Computed values

* ZnCdMn4S8 (space group F-43m, #216): PBEsol (remark: doubtful: it includes the strain energy of another functional's geometry) energy of mixing from ZnMn2S4 and CdMn2S4 in the Fd-3m structure -10.90 meV/atom